Simulation summary

r²SCAN+U gives orthorhombic zinc nickel titanium oxide ZnNiTiO4 (Imma) a Ni NQCC (absolute value) of 13.5 MHz, a highest NQR transition frequency for Ni of 6.78 MHz, a Ti-site V_zz of -4.54 ×10²¹ V/m², a η_Q(Ti) of 0.51, a Ti NQCC (absolute value) of 27.1 MHz and a highest NQR transition frequency for Ti of 5.66 MHz.

r2SCAN gives RuB (P-6m2) a B NQCC (absolute value) of 0.210 MHz and a highest NQR transition frequency for B of 0.105 MHz.

r²SCAN+U predicts that monoclinic LiMn2P3O10 (P2_1/m) has a Mn NQCC (absolute value) of 18.4 MHz and a highest NQR transition frequency for Mn of 5.15 MHz.

r2SCAN predicts that hexagonal lanthanum nickel germanide La2NiGe3 (P6/mmm) has a Ge NQCC (absolute value) of 42.0 MHz and a highest NQR transition frequency for Ge of 6.88 MHz.

r2SCAN gives orthorhombic barium copper sulfide BaCu2S2 (Fddd) a Cu NQCC (absolute value) of 13.5 MHz, a highest NQR transition frequency for Cu of 6.77 MHz, a S-site V_zz of -5.24 ×10²¹ V/m², a η_Q(S) of 0.14, a S NQCC (absolute value) of 8.79 MHz and a highest NQR transition frequency for S of 4.41 MHz.

r2SCAN gives NiPdAu (P4/nmm) a Pd NQCC (absolute value) of 4.17 MHz and a highest NQR transition frequency for Pd of 1.25 MHz.

r²SCAN+rVV10 gives tetragonal copper gallium bromide CuGaBr4 (P-42c) a Ga NQCC (absolute value) of 1.48 MHz, a highest NQR transition frequency for Ga of 0.809 MHz, a Br-site V_zz of 35.2 ×10²¹ V/m², a η_Q(Br) of 0.64, a Br NQCC (absolute value) of 263 MHz and a highest NQR transition frequency for Br of 140 MHz.

r2SCAN gives Cs2Ru(NO)(C2O4)Cl3 (P-1) a N NQCC (absolute value) of 1.35 MHz and a highest NQR transition frequency for N of 1.06 MHz.

r2SCAN predicts that tetragonal niobium dioxide (I4_1/amd) has an O NQCC (absolute value) of 2.14 MHz and a highest NQR transition frequency for O of 0.567 MHz.

r2SCAN gives monoclinic Sc4BiSbSe2 (P2/m) a Sb NQCC (absolute value) of 8.99 MHz and a highest NQR transition frequency for Sb of 2.63 MHz.

r²SCAN+rVV10 gives C13H12Br2N2OZn (P-1) an O NQCC (absolute value) of 14.8 MHz and a highest NQR transition frequency for O of 4.33 MHz.

r2SCAN predicts that orthorhombic ScPd5Cu2 intermetallic (Pbam) has a Cu NQCC (absolute value) of 8.28 MHz and a highest NQR transition frequency for Cu of 4.36 MHz.

r²SCAN+U gives monoclinic MgNiSi2O6 (C2/c) a Ni NQCC (absolute value) of 5.82 MHz, a highest NQR transition frequency for Ni of 2.94 MHz, a Si-site V_zz of -4.11 ×10²¹ V/m² and a η_Q(Si) of 0.37.

r2SCAN predicts that tetragonal strontium palladium copper phosphide Sr2Pd4CuP3 (P-4m2) has a Cu NQCC (absolute value) of 15.9 MHz and a highest NQR transition frequency for Cu of 7.96 MHz.

r2SCAN predicts that RbNa2TaO4 (I-42m) has a Na NQCC (absolute value) of 4.93 MHz, a highest NQR transition frequency for Na of 2.47 MHz, a Ta-site V_zz of -0.98 ×10²¹ V/m², a η_Q(Ta) of 0.00, a Ta NQCC (absolute value) of 74.9 MHz and a highest NQR transition frequency for Ta of 16.0 MHz.

r2SCAN gives trigonal barium calcium hydride Ba2CaH6 (P-3m1) a Ca NQCC (absolute value) of 2.80 MHz, a highest NQR transition frequency for Ca of 0.601 MHz, a H-site V_zz of 0.25 ×10²¹ V/m², a η_Q(H) of 0.23, a H NQCC (absolute value) of 0.017 MHz and a highest NQR transition frequency for H of 0.014 MHz.

r²SCAN+rVV10 gives orthorhombic barium strontium tin chloride BaSr2SnCl8 (Pmmm) a Sr NQCC (absolute value) of 2.44 MHz, a highest NQR transition frequency for Sr of 0.404 MHz, a Sn-site V_zz of 1.38 ×10²¹ V/m² and a η_Q(Sn) of 0.37.

r2SCAN predicts that tetragonal TaRu2Zn intermetallic (P4/mmm) has a Ru NQCC (absolute value) of 73.3 MHz, a highest NQR transition frequency for Ru of 21.4 MHz and a Zn-site V_zz of -0.02 ×10²¹ V/m².

r²SCAN+rVV10 predicts that orthorhombic barium nickel neptunium selenide BaNiNpSe3 (Cmcm) has a Ni NQCC (absolute value) of 13.0 MHz and a highest NQR transition frequency for Ni of 7.24 MHz.

r2SCAN gives hexagonal rubidium scandium oxide RbScO2 (P6_3/mmc) a Sc NQCC (absolute value) of 18.2 MHz, a highest NQR transition frequency for Sc of 3.89 MHz, an O-site V_zz of -0.28 ×10²¹ V/m², a η_Q(O) of 0.00, an O NQCC (absolute value) of 0.174 MHz and a highest NQR transition frequency for O of 0.052 MHz.

r2SCAN predicts that hexagonal Sc3Cu2Ag3 intermetallic (P-62m) has a Cu NQCC (absolute value) of 18.2 MHz, a highest NQR transition frequency for Cu of 9.09 MHz, an Ag-site V_zz of 12.5 ×10²¹ V/m² and a η_Q(Ag) of 0.19.

r2SCAN predicts that Hf2TiN3 (I4/mmm) has a Ti NQCC (absolute value) of 6.88 MHz and a highest NQR transition frequency for Ti of 1.47 MHz.

r²SCAN+rVV10 gives Y6Ge2AsSe3 (C2/m) an As NQCC (absolute value) of 12.3 MHz and a highest NQR transition frequency for As of 6.45 MHz.

r2SCAN predicts that orthorhombic magnesium gallium germanide Mg6GaGe2 (Immm) has a Ge NQCC (absolute value) of 5.86 MHz and a highest NQR transition frequency for Ge of 0.946 MHz.

r2SCAN predicts that orthorhombic potassium magnesium gallium fluoride KMgGaF6 (Imma) has a Mg NQCC (absolute value) of 6.87 MHz, a highest NQR transition frequency for Mg of 2.04 MHz, a Ga-site V_zz of 4.60 ×10²¹ V/m², a η_Q(Ga) of 0.23, a Ga NQCC (absolute value) of 19.0 MHz and a highest NQR transition frequency for Ga of 9.59 MHz.

r2SCAN gives tetragonal calcium gold germanide Ca4Au3Ge (I4/mmm) a Ge NQCC (absolute value) of 12.3 MHz and a highest NQR transition frequency for Ge of 2.05 MHz.

r2SCAN predicts that MnCoGe (Pnma) has a Co NQCC (absolute value) of 29.0 MHz, a highest NQR transition frequency for Co of 6.20 MHz, a Ge-site V_zz of 6.37 ×10²¹ V/m², a η_Q(Ge) of 0.20, a Ge NQCC (absolute value) of 30.2 MHz and a highest NQR transition frequency for Ge of 5.02 MHz.

r²SCAN+rVV10 predicts that tetragonal cesium calcium ytterbium arsenide Cs2CaYbAs2 (P-4m2) has a Ca NQCC (absolute value) of 2.36 MHz, a highest NQR transition frequency for Ca of 0.506 MHz, an As-site V_zz of 2.89 ×10²¹ V/m², a η_Q(As) of 0.08, an As NQCC (absolute value) of 21.8 MHz and a highest NQR transition frequency for As of 10.9 MHz.

r2SCAN predicts that tetragonal manganese cobalt zinc nitride MnCo2ZnN (P4/mmm) has a Co NQCC (absolute value) of 42.4 MHz, a highest NQR transition frequency for Co of 8.96 MHz, a Zn-site V_zz of 0.25 ×10²¹ V/m², a η_Q(Zn) of 0.00, a Zn NQCC (absolute value) of 0.737 MHz and a highest NQR transition frequency for Zn of 0.221 MHz.

r2SCAN gives tetragonal RuPdGa2 intermetallic (P4/mmm) a Pd NQCC (absolute value) of 87.8 MHz, a highest NQR transition frequency for Pd of 26.3 MHz, a Ga-site V_zz of 4.58 ×10²¹ V/m², a η_Q(Ga) of 0.50, a Ga NQCC (absolute value) of 18.9 MHz and a highest NQR transition frequency for Ga of 9.86 MHz.

r2SCAN predicts that monoclinic lanthanum nickel germanide La2Ni2Ge (C2/c) has a Ni NQCC (absolute value) of 36.0 MHz, a highest NQR transition frequency for Ni of 18.3 MHz, a Ge-site V_zz of 4.34 ×10²¹ V/m², a η_Q(Ge) of 0.26, a Ge NQCC (absolute value) of 20.6 MHz and a highest NQR transition frequency for Ge of 3.41 MHz.

r²SCAN+U gives LiMn(AsO4)(CO3) (P21) an As NQCC (absolute value) of 18.5 MHz and a highest NQR transition frequency for As of 9.84 MHz.